{"compound": "AlAsInP(010) surface", "space_group": "Cm", "system": "8.2 Å thick film", "method": "sX-LDA", "electron affinity [eV]": 4.1}